{"compound": "hydroxylated α-Al2O3(0001), with 15.3 bridging OH per nm²", "system": "F atom (in a molecule with no bond to the surface; bonded to Cl; accepting 2 H bonds from O; one of 2 alike) of intact adsorbed ClF3, coverage 0.73 per nm²", "method": "r²SCAN+rVV10", "bond length F-Cl [Å]": 1.81, "shortest hydrogen-bond length from H to its acceptor (accepted from O) [Å]": 1.84, "height above the adsorbate-free surface's top heavy atom [Å]": 2.3}